Computed values

DFT (r2SCAN) run on orthorhombic Mo1 O6 Y2 [P2₁2₁2₁, no. 19] finished: net spin moment = 0.00 μ_B/atom
DFT-PBEsol run on tetragonal Ni4 Sb4 Zr3 [I4̄2m, no. 121] finished: formation energy = -0.69 eV per atom
DFT (r2SCAN) run on Ta2O3(TeO3)2 [P21/c] finished: rigidity modulus = 36 GPa, tensile modulus = 89 GPa
hybrid DFT (HSE06) run on hexagonal H1 I2 Sm1 [P6₃/mmc, no. 194] (remark: 4f levels left out) finished: calculated lowest direct bandgap = 3.93 eV
PBEsol+DMFT at 600 K with a fixed double counting, paramagnetic run on monoclinic Cr2 Na1 S4 [P2/m, no. 10] finished: DMFT gap in the paramagnetic phase = 0.0 eV, maximum instantaneous local moment along a single axis (DMFT) = 3.15 Bohr magnetons, long-time local moment from DMFT = 2.86 Bohr magnetons
r2SCAN+U+rVV10 run on orthorhombic Cu2 Fe1 O4 [Imma, no. 74] finished: bulk modulus = 168 GPa
DFT (r2SCAN) run on orthorhombic Ba1 O3 Zn2 [Cmc2₁, no. 36] finished: bulk modulus = 102 GPa
hybrid DFT (HSE06) run on kesterite-type Ag₂ZnGeS₄ finished: net spin moment = 0.00 μ_B/atom